| formula | space group | lab value | theory | result |
|---|---|---|---|---|
| cotunnite-type calcium hydride | - | density 1.9 g/cm³ (orthorhombic, calculated from unit cell), cohesive energy 2.75 eV per atom | DFT (r2SCAN) | density 1.98 g/cm³; energy above competing phases -350 meV/atom; cohesive energy 2.92 eV/atom |
| C49 hafnium disilicide | Cmcm, orthorhombic | density 8.02 g/cm³ | DFT (r2SCAN) | density 8.00 g/cm³; energy above competing phases 10 meV/atom; states at Fermi level 0.22 per eV per atom |